optB88-vdW//rev-vdW-DF2 predicts that HCOOH(a) → COOH(a) + H(a) on the Ir(211) surface with a preadsorbed fluorine density of 12.8 atoms/nm² (slab cell with a surface area of 1.09 nm²) (remark: the same calculation in rev-vdW-DF2 missed its lab check on clean surfaces' barriers; the layer rearranges into a higher form than its reference, and a lower one may exist) has an activation barrier relative to the adsorbed reactant of 1.50 eV and an E_a,rev (from separately adsorbed products) of 1.41 eV.

RPBE//rev-vdW-DF2 gives scission of surface-bound CCHCCCHCHCC into surface-bound CHCCCHCHCC and a carbon adatom on Rh(100) (remark: close to its periodic image, so may depend on the cell's size) an activation barrier relative to the adsorbed reactant of 1.28 eV.

RPBE//rev-vdW-DF2 gives the reaction CH3OH* → CH3* + OH* on Mo(110) precovered with 7.1 CO per nm² (1.12 nm² cell) (remark: a lower path, on which other bonds change too, may exist) an activation barrier relative to the adsorbed reactant of 1.42 eV, an E_a,rev (from separately adsorbed products) of 2.65 eV and a coverage-induced shift of the transition-state energy from its clean-surface value, both relative to the gas phase of 0.10 eV.

RPBE//rev-vdW-DF2 gives HCOOH* dissociation to COOH* and H* on the PhEt-covered Ru(10-15) surface (1.8 PhEt/nm²) (1.69 nm² cell, PhEt: ethylbenzene) (remark: an adsorbed state may be short-lived; the saddle is mainly another motion than the bond's breaking; the top lies below the separated reactants or products) an activation barrier relative to the adsorbed reactant of -0.18 eV.